First-principles data

compound; space group; case; method; remark; result
alpha-quartz silicon(IV) oxide; P3₂21; As dopant on a Si site adjacent to a S dopant on an O site, charge 0, spin 1/2, about C1 symmetry, nucleus: O with 1 Si at 1.62 Å and 1 As at 1.75 Å, 3.03 Å from the atom with the most spin; HSE06; -; "smallest-magnitude principal value of the ¹⁷O hyperfine tensor -14.5 MHz; intermediate-magnitude principal value of the ¹⁷O hyperfine tensor -15.9 MHz; ¹⁷O principal hyperfine coupling constant (largest in magnitude) -22.3 MHz; core contribution to the ¹⁷O Fermi contact term 0.48 MHz"
combined attack of HF and H₃O⁺ on a Sc(OH)F(H₂O)-NHSc(OH)₂(H₂O) cluster representing ScN with Sc–N bond rupture in aqueous medium; -; 3 more waters included explicitly, 1 mol dm⁻³ etchant with its components already associated, metal first takes up the new ligand; r2SCAN-D4/SMD//B3LYP-D4; "this method missed its lab check; the metal has fewer neighbors than in many solids, so may react far more easily than its film; the metal may hold too few waters; ωB97M-V's barriers on metals are below measured ones; forms with a further bridge, which can be much lower, were left out"; "free energy of activation ΔG_act (25 °C, max. rise from reactants or any prior minimum) 43.0 kJ mol⁻¹; log10 of the reaction rate per bond in 1/s from the Eyring equation at 25 °C with the preassociated etchant complex at 1 M 5.3"